{"formula": "Al(N(CH3)2)2(EtCp) adsorbed on Al-terminated RuAl(100)", "xc": "optB88-vdW//rev-vdW-DF2", "remark": "the same calculation in rev-vdW-DF2 missed its lab check", "adsorption energy (negative if bound) [eV]": -3.36, "formation energy (against Al(s), CH4(g), NH3(g) and H2(g)) [eV]": 6.63}
{"formula": "aniline adsorbed on fluorinated monoclinic HfO2(001), with 7.6 bridging F per nm²", "case": "molecularly adsorbed at 0.95 per nm²", "xc": "RPBE-D3//r2SCAN+rVV10", "remark": "not checked against measurements; one of several forms of this termination; the surface is metastable, as it has a lower form", "adsorption energy (negative if bound) [eV]": -1.38}
{"formula": "H2O2 adsorbed on fluorinated monoclinic ZrO2(-111), with 18.0 F per nm²", "case": "coverage 0.75 per nm², intact", "xc": "RPBE-D3//r2SCAN+rVV10", "remark": "not checked against measurements; the surface is metastable, as it has a lower form; a bond of the surface opens", "adsorption energy (negative if bound) [eV]": -0.62}
{"formula": "SiH₂Cl₂–NiSi(010) adsorption system (nickel/silicon surface termination, Miller indices in the b < a < c setting)", "xc": "r2SCAN+rVV10//rev-vdW-DF2", "remark": "the same calculation in rev-vdW-DF2 missed its lab check", "adsorption energy (negative if bound) [eV]": -1.14, "formation energy (against HCl(g), SiH4(g) and H2(g)) [eV]": -2.80}
{"formula": "WF₆/r-SnO₂(110) (clean)", "case": "molecularly adsorbed at 0.78 per nm²", "xc": "HSE06-D3//r2SCAN+rVV10", "remark": "not checked against measurements; partly dissociated, with a bond stretched by over 18%; depends on the slab's thickness", "adsorption energy (negative if bound) [eV]": -1.55}
{"formula": "CH₃Br* on Al/Sc-terminated Al₃Sc(111)", "xc": "r2SCAN+rVV10//rev-vdW-DF2", "remark": "the same calculation in rev-vdW-DF2 missed its lab check", "adsorption energy (negative if bound) [eV]": -0.68, "formation energy (against CH4(g), HBr(g) and H2(g)) [eV]": 0.16}
{"formula": "adsorbed HCOOH on bare Rh(111)", "case": "molecularly adsorbed at 1.01 per nm²", "xc": "r2SCAN+rVV10", "remark": "this method missed its lab check; at best metastable, as a reacted form is lower in r2SCAN+rVV10", "adsorption energy (negative if bound) [eV]": -0.92}
{"formula": "SiH₂Cl₂ on fluorinated rutile TiO₂(110) (5.2 terminal F and 5.2 bridging F per nm²)", "case": "molecularly adsorbed at 0.87 per nm²", "xc": "r2SCAN+rVV10", "remark": "not checked against measurements; depends on the slab's thickness; the surface is metastable, as it has a lower form; at best metastable, as a reacted form is lower in r2SCAN+rVV10", "adsorption energy (negative if bound) [eV]": -0.34}
{"formula": "AlCl3 adsorbed on bare RuO2(110)", "case": "coverage 0.85 per nm², intact", "xc": "rev-vdW-DF2", "remark": "the same calculation in r2SCAN+rVV10 missed its lab check; counts from the monomer, though the vapour can be largely dimers", "adsorption energy (negative if bound) [eV]": -2.97}
{"formula": "NF₃ on the (0001) face of low-quartz SiO₂ bearing 9.7 geminal silanol groups per nm²", "case": "molecularly adsorbed at 0.70 per nm²", "xc": "r2SCAN+rVV10", "remark": "this method missed its lab check", "adsorption energy (negative if bound) [eV]": -0.22}
{"formula": "Hf(OMe)4 adsorbed on Si(100)-(2×1), with one Cl on each dimer atom", "case": "molecularly adsorbed at 0.85 per nm²", "xc": "HSE06-D3//r2SCAN+rVV10", "remark": "not checked against measurements; counts from the monomer, though the vapour can be largely dimers; at best metastable, as a reacted form is lower in r2SCAN+rVV10", "adsorption energy (negative if bound) [eV]": -0.50}
{"formula": "H2 adsorbed on bare AlN(10-10)", "case": "coverage 1.08 per nm², intact", "xc": "ωB97M-V//r2SCAN+rVV10", "remark": "not checked against measurements; at best metastable, as a reacted form is lower in r2SCAN+rVV10", "adsorption energy (negative if bound) [eV]": -0.27}
{"formula": "MoF₃(ads) on Mo₃Si(110) with Si termination", "xc": "r2SCAN+rVV10//rev-vdW-DF2", "remark": "the same calculation in rev-vdW-DF2 missed its lab check", "adsorption energy (negative if bound) [eV]": -3.64, "formation energy (against Mo(s), HF(g) and H2(g)) [eV]": -2.50}
{"formula": "OH adsorbed on β-Si3N4(0001) with 6.0 NH2 and 6.0 NH per nm²", "case": "coverage 0.67 per nm², intact", "xc": "rev-vdW-DF2//r2SCAN+rVV10", "remark": "not checked against measurements; a self-trapped state could be lower; the gap nearly closes, so it's sensitive to the cell and method", "adsorption energy (negative if bound) [eV]": -1.25}
{"formula": "Ru(dmbd)(CO)3 adsorbed on Ru(10-15)", "case": "dmbd: 2,3-dimethylbutadiene", "xc": "r2SCAN+rVV10//rev-vdW-DF2", "remark": "the same calculation in rev-vdW-DF2 missed its lab check", "adsorption energy (negative if bound) [eV]": -4.77, "formation energy (against Ru(s), CH4(g), H2O(g) and H2(g)) [eV]": 7.88}
{"formula": "SiH3(NiPr2) adsorbed on Ge(100)-(2×1), with one Cl on each dimer atom", "case": "coverage 0.78 per nm², intact", "xc": "RPBE-D3//r2SCAN+rVV10", "remark": "not checked against measurements; at best metastable, as a reacted form is lower in r2SCAN+rVV10", "adsorption energy (negative if bound) [eV]": -0.39}
{"formula": "NMe3 adsorbed on bare Cu2O(111)", "case": "molecularly adsorbed at 0.81 per nm²", "xc": "RPBE-D3//r2SCAN+rVV10", "adsorption energy (negative if bound) [eV]": -1.91}
{"formula": "OH on TiN(111) terminated by a complete O layer in the following N positions, with H on one third of the O", "case": "molecularly adsorbed at 1.08 per nm²", "xc": "r2SCAN+rVV10", "remark": "not checked against measurements; an idealized termination; at best metastable, as a reacted form is lower in r2SCAN+rVV10; a bond of the surface opens", "adsorption energy (negative if bound) [eV]": -3.04}
{"formula": "adsorbed NH₃ on bare Cu(111)", "case": "molecularly adsorbed at 1.14 per nm²", "xc": "r2SCAN+rVV10", "remark": "this method missed its lab check", "adsorption energy (negative if bound) [eV]": -0.81}
{"formula": "atomic F adsorbed on 4H-SiC(0001), with one H on each top Si atom", "case": "adsorbate density 1.02 nm^-2", "xc": "ωB97M-V//r2SCAN+rVV10", "remark": "not checked against measurements; at best metastable, as a reacted form is lower in r2SCAN+rVV10; a bond of the surface opens", "adsorption energy (negative if bound) [eV]": -1.86, "adsorption energy (against half a free F2 molecule) [eV]": -1.04}
{"formula": "atomic I adsorbed on W(110)", "xc": "RPBE//rev-vdW-DF2", "remark": "the same calculation in rev-vdW-DF2 missed its lab check", "adsorption energy (negative if bound) [eV]": -3.01, "formation energy (against HI(g) and H2(g)) [eV]": -1.97}
{"formula": "NH2 adsorbed on GaN(0001), with NH2 on three in four of the top Ga atoms and NH3 on the rest", "case": "molecularly adsorbed at 0.95 per nm²", "xc": "rev-vdW-DF2//r2SCAN+rVV10", "remark": "not checked against measurements; the slab has an unscreened polarization field", "adsorption energy (negative if bound) [eV]": -0.30}
{"formula": "SiH₂I₂ adsorbed at the Ru/Si-terminated (110) face of CsCl-type RuSi", "xc": "r2SCAN+rVV10//rev-vdW-DF2", "remark": "the same calculation in rev-vdW-DF2 missed its lab check", "adsorption energy (negative if bound) [eV]": -2.08, "formation energy (against HI(g), SiH4(g) and H2(g)) [eV]": -3.49}
{"formula": "InCl₃ on H-terminated Si₀.₅Ge₀.₅(100)-(2×1), with one H per dimer atom", "case": "molecularly adsorbed at 0.82 per nm²", "xc": "r2SCAN+rVV10", "remark": "not checked against measurements; one random arrangement of the alloy; counts from the monomer, though the vapour can be largely dimers; at best metastable, as a reacted form is lower in r2SCAN+rVV10", "adsorption energy (negative if bound) [eV]": -0.83}